EuAg2Si2 in I4/mmm, tetragonal by optPBE-vdW -> lowest zone-center optical phonon frequency (negative if imaginary) 88.32 cm⁻¹
Ni2AuIn in P4/mmm, tetragonal, using the Pd2AuIn cell parameters by AM05 (remark: doubtful) -> avg. Fermi velocity vF 2.440 10⁵ m/s
Mg2HgBN3 in P6_3/mmc, hexagonal by PET-OMat-S (machine-learned potential) (remark: doubtful: the cell is unstable against strain in DFT) -> C44 24.55 GPa, isotropic Poisson ratio (VRH) 0.384, longitudinal sound velocity vl (polycrystalline) 4.991 km/s, transverse elastic wave velocity in the polycrystal 2.168 km/s, θD from elastic constants 299.6 K
Ag5AuCu2 in I4/mmm, tetragonal by MACE-MPA-0 (machine-learned potential) -> volume 17 Å^3/atom